NbLiK2O4 (C2/m) by r2SCAN -> ΔE_f -2.46 eV per atom
CuSrK2 (Cmcm) by r2SCAN -> density 1.87 g/cm^3, cohesive energy 1.83 eV per atom, D(E_F) 0.592 per eV per atom
CaRa2Br6 (P-62m) by r²SCAN+rVV10 -> lowest optic-mode frequency ω_opt,min 53 1/cm, phonon ω_max 189 1/cm
GaPd2Sb (Pmn21) by r2SCAN -> ΔE_f -0.32 eV per atom
GaInCdTe4 (I-4) by r²SCAN+rVV10 -> density 5.74 g/cm^3, signed distance to the hull of all other phases (positive above) -3 meV per atom, cohesive energy 2.89 eV per atom
In2S2Br (C2/m) by r2SCAN -> maximum eigenvalue of the hole effective-mass tensor 12.39 m_e, VB1–VB2 splitting at the VBM 0.10 eV, minimum energy separation to the next conduction band for states near the CBM 0.65 eV, minimum energy spacing between the highest and second-highest valence bands near the band edge 0.02 eV, r2SCAN hole effective mass averaged in the layer plane 1.60 m_e
TcCdBi2O6 (R3) by vdW-DF3-opt2 -> highest magnetic moment on any atom 1.55 μB, μ_0M_s 0.00 T, energy by which FM order is favored over the best competing order -35 meV per magnetic atom
L12 CuNi3 by r2SCAN -> square root of the Fermi-surface average of v_F² 4.62 10⁵ m/s, majority-spin plasma frequency squared minus minority-spin plasma frequency squared 13.7 eV²
Al3ZnIr4 (Im-3m) by PBEsol -> ΔE_f -0.77 eV per atom
ScNaS2 (I41/amd) by HSE06 -> calculated electronic band gap 2.50 eV
MgCrN2 (R-3m) by r2SCAN -> shear modulus μ 137.3 GPa, Young's modulus of elasticity 339 GPa
CaC2O2N2 (R3c) by r²SCAN, on the structure from HSE06 -> electronic contribution to the dielectric constant (r2SCAN) 3.09